DFT results

1T-platinum ditelluride | vdW-DF-cx | density of states within about 0.2 eV of the Fermi level 0.434 states/eV per atom | mean Fermi velocity 5.898 10⁵ m/s | shear modulus (Hill average) 32.59 GPa | Young's modulus (Hill average) 83.93 GPa | elastic constant C11 153.6 GPa | elastic constant C12 60.44 GPa
AlInCu$_2$O$_4$ in P$\bar{3}$m1, trigonal | r2SCAN meta-GGA | energy of formation -1.73 eV/atom
CrCuBa$_2$F$_8$ in Fmmm, orthorhombic | DFT (PBE) | net moment 0.38 μB/atom
cubic perovskite TiSnO$_3$ | r2SCAN meta-GGA | energy of formation -2.35 eV/atom
PdPtRb$_4$C$_4$ in P$\bar{3}$m1, trigonal, +1.5% biaxial strain parallel to (0001) | DFT (PBEsol) | volume 26.5 Å³/atom
SnTiBa$_2$O$_6$ in Fm$\bar{3}$m, cubic, -2.4% biaxial strain parallel to (001) | rigid-ion Morse (force field) | lowest optical phonon at the zone centre (negative if imaginary) 125.4 cm⁻¹
Cu$_4$BeO$_6$ in R$\bar{3}$m, rhombohedral | SevenNet-l3i5 (machine-learned potential) | volume 11.7 Å³/atom
NiPd$_2$CoGe$_4$ in Pm, monoclinic, -1% biaxial strain parallel to (001) | DFT (PBE) | lattice constant a 5.557 Å | lattice constant b 3.413 Å | lattice constant c 6.249 Å | density 8.702 g/cm³ | mean distance to the nearest neighbour 2.403 Å | shortest distance from Pd to its first shell of neighbours 2.464 Å
Sr2TiHfO6 in P4/mmm, at 4.5 GPa | PET-OMat-S (machine-learned potential) | volume 12.9 Å³/atom
PtRb$_2$H$_6$ in Fm$\bar{3}$m, cubic | r2SCAN meta-GGA | Poisson's ratio (Hill average) 0.294 | longitudinal speed of sound in a polycrystal 2.565 km/s | transverse speed of sound in a polycrystal 1.386 km/s | elastic Debye temperature 178.8 K
Al$_3$Ga$_2$InP$_6$ in Pm, monoclinic | MACE-MPA-0 (machine-learned potential) | elastic Debye temperature 419.3 K
ordered AlP$_{0.25}$As$_{0.75}$ in Amm2, orthorhombic, using the Ga$_4$PAs$_3$ cell parameters | PBEsol0 | calculated band gap 2.74 eV
4H-carborundum, biaxially strained by +2.25% in the (0001) plane, cell otherwise fixed | MEAM (force field) | lowest optical phonon at the zone centre (negative if imaginary) 102.3 cm⁻¹
magnesium germanium nitride in P3m1, trigonal, +0.5% biaxial strain parallel to (0001) | PET-MAD-S 1.6 (machine-learned potential) | energy relative to the unstrained cell 0.614 meV/atom | mean in-plane stress, positive in tension 1.629 GPa
ordered Sn$_{0.2}$Ge$_{0.4}$Si$_{0.4}$ in Cm, monoclinic, +1.5% biaxial strain parallel to (001) | DFT (PBEsol) | energy relative to the unstrained cell 4.362 meV/atom | mean in-plane stress, positive in tension 1.990 GPa
La$_3$Si$_7$ in Cmmm, orthorhombic | PET-MAD-S 1.6 (machine-learned potential) (remark: without LO-TO splitting) | top optical phonon 362 cm-1
ordered Sc$_{0.5}$In$_{0.5}$N in Cm, monoclinic | revTPSS | calculated smallest direct gap 1.381 eV
Ge2Sb2Te5 in Cm, +2.4% uniaxial strain along [001] | PET-OMat-S (machine-learned potential) | volume 32.8 Å³/atom
MoZn$_3$N$_4$ in Pmc2$_1$, orthorhombic | r2SCAN meta-GGA | density 5.790 g/cm³ | mean distance to the nearest neighbour 1.880 Å | lattice constant a 6.599 Å | lattice constant b 5.647 Å | lattice constant c 5.358 Å
W2MoSi6 in Fmmm, -0.8% uniaxial strain along [010] | DFT (PBE) | volume 13.6 Å³/atom
anatase-type zirconium oxide in I4$_1$/amd, tetragonal, biaxially strained by +3% in the (001) plane, cell otherwise fixed | DFT (PBEsol) | mean distance to the nearest neighbour 2.123 Å | shortest distance from O to its first shell of neighbours 2.123 Å | longest distance from O to its first shell of neighbours 2.152 Å
manganese dibromide in C2/m, monoclinic | r2SCAN+rVV10 | lattice constant a 6.639 Å | lattice constant b 3.833 Å | lattice constant c 6.641 Å | density 4.479 g/cm³ | mean distance to the nearest neighbour 2.679 Å | β of the conventional cell 109.6 °; vs experiment: MnBr2 (CdI2 type, P-3m1): density 4.385 g/cm³ (298 K, pycnometry in toluene)
SnGe2N4 in Imma, -0.75% biaxial strain in the (001) plane | DFT-LDA | hole mass (harmonic mean over directions) 0.749 m_e
RuCuAg in I4mm, +0.5% biaxial strain in the (110) plane | DFT (PBEsol) | lattice constant a 2.619 Å | lattice constant c 12.11 Å | density 10.89 g/cm³ | mean distance to the nearest neighbour 2.611 Å | shortest distance from Ag to its first shell of neighbours 2.619 Å | longest distance from Ag to its first shell of neighbours 2.874 Å
Ni$_2$Au in I4/mmm, tetragonal, ferromagnetic (100) planes stacked antiferromagnetically | DFT (PBE) | calculated band gap 0.00 eV
HfLaNO$_2$ in Pmma, orthorhombic | DFT (PBE) | hole mass (harmonic mean over directions) 0.620 m_e
ordered Ga$_{0.8}$Al$_{0.2}$P in R3m, rhombohedral, -1.5% biaxial strain parallel to (0001) | DFT-LDA | lattice constant a 3.765 Å | lattice constant c 47.16 Å | density 3.965 g/cm³ | mean distance to the nearest neighbour 2.319 Å | shortest distance from Ga to its first shell of neighbours 2.316 Å | longest distance from Ga to its first shell of neighbours 2.337 Å
AlBiO$_3$ in R3m, rhombohedral, at 7.5 GPa | HSE06@PBE | calculated smallest direct gap 3.815 eV
In2TeSe, sheet, +0.75% biaxial strain in its plane | r2SCAN meta-GGA | energy relative to the unstrained cell 0.867 meV/atom | mean in-plane stress, positive in tension 0.480 N/m
half-Heusler BiCoZr, uniaxial strain ε = -0.75% along [110] | r2SCAN meta-GGA | calculated band gap 1.12 eV
BaCaO6Ti2 in Imm2 | DFT (PBEsol) (remark: doubtful) | hole mass (harmonic mean over directions) 1.414 m_e
Bi$_2$Ag$_3$SbS$_6$ in P$\bar{3}$m1, trigonal | DFT (PBE) | calculated band gap 0.24 eV